{"compound": "bare AlN(10-10)", "system": "ordered monolayer of the phosphonic acid C11H25O3P (R-PO(OH)2 → RPO3H* + H*, R = undecyl, H* on a surface anion), 3.24 molecules per nm², 1 per cell", "method": "r2SCAN+rVV10 on rev-vdW-DF2 geometries", "remark": "this kind of calculation missed its lab check; such changes were mostly too negative; protons moved, so the layer isn't quite the equation's product", "change in work function on coating (the step in the vacuum level, with no band bending) [eV]": 0.81}
{"compound": "bare Pd(111) surface", "system": "ordered monolayer of the thiol C12H26S (R-SH → RS* + ½ H2, R = dodecyl), 4.36 molecules/nm², 2 per cell", "method": "r2SCAN+rVV10 on rev-vdW-DF2 geometries", "remark": "this kind of calculation missed its lab check; r2SCAN+rVV10's magnetism here may be an artefact; such changes were mostly too negative", "change in work function on coating [eV]": -1.60}
{"compound": "bare Co(0001) surface", "system": "ordered monolayer of the carboxylic acid C8H8O2 (R-COOH → RCOO* + ½ H2, R = benzyl), 4.76 molecules/nm², 2 per cell", "method": "rev-vdW-DF2", "remark": "this kind of calculation missed its lab check; such changes were mostly too negative", "change in work function on coating [eV]": -1.36}
{"compound": "adsorbate-free RuAl(110)", "system": "ordered monolayer of the carboxylic acid C3H6O2 (R-COOH → RCOO* + ½ H2, R = ethyl), 3.19 molecules/nm², 2 per cell", "method": "rev-vdW-DF2", "remark": "this kind of calculation missed its lab check; r2SCAN+rVV10's magnetism here may be an artefact; such changes were mostly too negative", "change in work function on coating [eV]": -1.06}
{"compound": "bare Ni(111) surface", "system": "ordered monolayer of the carboxylic acid C5H10O2 (R-COOH → RCOO* + ½ H2, R = butyl), 4.81 molecules/nm², 1 per cell", "method": "BEEF-vdW on rev-vdW-DF2 geometries", "remark": "this kind of calculation missed its lab check; such changes were mostly too negative", "change in work function on coating [eV]": -1.36}
{"compound": "bare Al(111) surface", "system": "ordered monolayer of the thiol C18H38S (R-SH → RS* + ½ H2, R = octadecyl), 4.84 molecules/nm², 1 per cell", "method": "BEEF-vdW on rev-vdW-DF2 geometries", "remark": "this kind of calculation missed its lab check; such changes were mostly too negative; a thicker slab binds a little more weakly", "change in work function on coating [eV]": -0.76}
{"compound": "bare W(110) surface", "system": "ordered monolayer of the alcohol C10H5F17O (R-OH → RO* + ½ H2, R = 1H,1H,2H,2H-perfluorodecyl), 2.83 molecules/nm², 1 per cell", "method": "r2SCAN+rVV10 on rev-vdW-DF2 geometries", "remark": "this kind of calculation missed its lab check; such changes were mostly too negative", "change in work function on coating [eV]": -0.85}
{"compound": "adsorbate-free rutile-type SnO2(110)", "system": "ordered monolayer of the alcohol C8H18O (R-OH → RO* + H*, R = octyl, H* on a surface anion), 4.66 molecules/nm², 2 per cell", "method": "r2SCAN+rVV10 on rev-vdW-DF2 geometries", "remark": "this kind of calculation missed its lab check; sensitive to the slab's thickness; such changes were mostly too negative; protons moved, so the layer isn't quite the equation's product", "change in work function on coating (the step in the vacuum level, with no band bending) [eV]": -2.06}